DFT results

- bare m-HfO₂(1̄11) surface, surface Hf atom (bonded to 6 O, and to C of the adsorbate; 1.1 Å below the adsorbate-free surface's top heavy atom) beside intact adsorbed CO, coverage 0.76 per nm²: r2SCAN ΔSCF on r2SCAN+rVV10 geometries (remark: its lab check passed, but had no case like this; less sure for a transition metal in a compound) Hf 4f7/2 BE shift from the substrate signal 0.26 eV, initial-state contribution to the Hf 4f7/2 core-level shift relative to the substrate peak 0.17 eV, screening component of the substrate-referenced hafnium 4f7/2 binding-energy shift 0.09 eV